Calculated properties

Formula & System & Functional & Remark & Voronoi atomic spin population ρ [electrons] \\
\hline
baddeleyite-type HfO$_2$ & indium–silicon defect pair (InHf–SiHf), charge 0, spin 1/2, about C1 symmetry, nucleus: Hf with 7 O at 2.02 to 2.33 Å, 3.54 Å from the atom with the most spin & DD-PBE0 on HSE06 geometries & a lower, rearranged state exists & -0.001 \\